DFT results

ZrSiS (R-3m)
functional: linear response in PBEsol
electron-phonon coupling λ: 0.41

La4Yb (R-3m)
functional: linear response in PBEsol
electron-phonon coupling λ: 1.83